Simulation summary

Compound; Symmetry; System; Method; Remark; Result
trigonal Sr3Fe2PbO9; No. 164; -; r²SCAN-L; -; "N(E) within ~0.4 eV of E_F 0.208 states/eV per atom; spin polarization near the Fermi level -12.74 %; maximum local spin moment 3.181 μB"
tetragonal ordered Ni3Sn0.25Si0.75; No. 123; -; r²SCAN; -; N(E) within ~0.4 eV of E_F 0.615 states/eV per atom
cubic Co2AlSi; No. 225; collinear AFM, moments changing sign from one (110) plane to the next; GGA-PBEsol; -; "N(E) within ~0.4 eV of E_F 0.759 states/eV per atom; maximum local spin moment 0.000 μB; energy relative to the ferromagnetically initialized state 29.82 meV per Co atom"
monoclinic ordered Mg1.5Zn0.25Cd0.25CoSi; No. 8; -; SG4; -; N(E) within ~0.4 eV of E_F 0.342 states/eV per atom
orthorhombic TiMo2VTe8; No. 25; -; BEEF-vdW; -; "N(E) within ~0.4 eV of E_F 0.642 states/eV per atom; spin polarization near the Fermi level -8.05 %; maximum local spin moment 0.748 μB"
Mn4FeRu3Ni4Ga4; P-43m; +1.5% uniaxial strain along [111]; HSE; -; "N(E) within ~0.4 eV of E_F 0.331 states/eV per atom; spin polarization near the Fermi level 10.85 %; maximum local spin moment 3.972 μB"
tetragonal V2Co4PtGeSi4; No. 107; at a pressure of 5 GPa; r²SCAN; -; "N(E) within ~0.4 eV of E_F 0.400 states/eV per atom; spin polarization near the Fermi level 25.15 %; maximum local spin moment 0.727 μB"
triclinic AgCu2PTe4; No. 1; -; TASK; -; N(E) within ~0.4 eV of E_F 0.401 states/eV per atom
triclinic CoRh3Bi4P4; No. 1; -; AM05; -; N(E) within ~0.4 eV of E_F 0.279 states/eV per atom
triclinic Co2Cu2Ni; No. 2; -; GGA-PBEsol; -; "N(E) within ~0.4 eV of E_F 0.994 states/eV per atom; spin polarization near the Fermi level -62.53 %; maximum local spin moment 1.659 μB"
Ni4PdAgIn6; P2/m; -; r²SCAN; -; N(E) within ~0.4 eV of E_F 0.459 states/eV per atom
monoclinic Ge10SiC; No. 8; at a pressure of 1 GPa; LDA; -; N(E) within ~0.4 eV of E_F 0.094 states/eV per atom
tetragonal CuAuLi8; No. 88; ε_biax = -0.5% in the (001) plane; HSE; -; N(E) within ~0.4 eV of E_F 0.320 states/eV per atom
orthorhombic NbCu6Al5; No. 65; -; GGA-PBEsol; doubtful: it relaxed to a cell whose proportions differ from the given one's by over 8%; N(E) within ~0.4 eV of E_F 0.414 states/eV per atom
FeRh2Al; P4/mmm; spins up-up-down; GGA-PBEsol; -; "N(E) within ~0.4 eV of E_F 0.856 states/eV per atom; spin polarization near the Fermi level -24.89 %; maximum local spin moment 3.181 μB; total energy with respect to the ferromagnetically initialised state 90.50 meV per Fe atom"
tetragonal MnNi2As; No. 123; -; r²SCAN; -; "N(E) within ~0.4 eV of E_F 0.581 states/eV per atom; spin polarization near the Fermi level -20.73 %; maximum local spin moment 3.714 μB"
cubic La3TiO; No. 221; -; GGA-PBEsol; -; "N(E) within ~0.4 eV of E_F 1.192 states/eV per atom; max. Γ phonon freq. (computed cell) 395.3 cm^-1"
SrCa2Cr3Ni3P6; F222; at 9 GPa; M06-SX; -; N(E) within ~0.4 eV of E_F 0.237 states/eV per atom
tetragonal Mg3WPd12; No. 123; -; vdW-DF3-opt1; -; N(E) within ~0.4 eV of E_F 0.731 states/eV per atom
triclinic MnCoPd2Ni8; No. 2; -; GGA-PBEsol; -; "N(E) within ~0.4 eV of E_F 1.342 states/eV per atom; spin polarization near the Fermi level -48.57 %; maximum local spin moment 3.272 μB"
orthorhombic Hf4Co2NiIr; No. 25; -; GAM; -; N(E) within ~0.4 eV of E_F 0.751 states/eV per atom
tetragonal BaCrS2; No. 129; 90-degree spiral spin configuration; WC; -; "N(E) within ~0.4 eV of E_F 0.258 states/eV per atom; maximum local spin moment 3.477 μB; ΔE relative to the FM-initialised state 46.06 meV per Cr atom"
cubic SrCu3O4; No. 223; cell parameters taken from CaCu3O4; BEEF-vdW; -; N(E) within ~0.4 eV of E_F 0.403 states/eV per atom
monoclinic ZrMo2SnS8; No. 10; at a pressure of 4 GPa; r²SCAN; -; N(E) within ~0.4 eV of E_F 0.295 states/eV per atom
monoclinic Sc4GeSe3; No. 13; ε_biax = -1% in the (001) plane; GGA-PBEsol; -; "N(E) within ~0.4 eV of E_F 0.406 states/eV per atom; elastic strain energy 1.820 meV per atom; mean in-plane stress (negative in compression) -1.365 GPa"
trigonal Ni2Cu7Sn3; No. 156; at a pressure of 5 GPa; r²SCAN; -; N(E) within ~0.4 eV of E_F 0.295 states/eV per atom
Sr2CaLaNi8; R3m; at 8 GPa; BEEF-vdW; -; N(E) within ~0.4 eV of E_F 0.678 states/eV per atom
monoclinic Cr2ZrS4; No. 12; collinear AFM, moments changing sign from one (010) plane to the next; r²SCAN; -; "N(E) within ~0.4 eV of E_F 0.493 states/eV per atom; maximum local spin moment 3.289 μB; total energy with respect to the ferromagnetically initialized calculation 34.79 meV per Cr atom"
tetragonal Fe9Co2Mn; No. 123; -; LDA; -; "N(E) within ~0.4 eV of E_F 1.114 states/eV per atom; spin polarization near the Fermi level 13.77 %; maximum local spin moment 2.496 μB"
rhombohedral CuNiAl12; No. 148; uniaxial [11-20] strain of -0.5%; r²SCAN; -; N(E) within ~0.4 eV of E_F 0.377 states/eV per atom
orthorhombic ordered NbW0.5Mo0.5Se4; No. 25; uniaxial [100] strain of +0.75%; r²SCAN+D3(BJ); -; "N(E) within ~0.4 eV of E_F 0.396 states/eV per atom; elastic strain energy 0.434 meV per atom; axial stress under uniaxial loading (tensile positive) 1.108 GPa"
orthorhombic Sr7In3O2; No. 65; uniaxial [100] strain of +2%; GGA-PBEsol; -; "N(E) within ~0.4 eV of E_F 0.490 states/eV per atom; elastic strain energy 1.571 meV per atom; axial stress under uniaxial loading (tensile positive) 0.937 GPa"